Simulation summary

We ran MS2 on the strontium gold phosphide SrAuP (P-6m2, no. 187) and found that its calculated band-gap energy is 0.00 eV.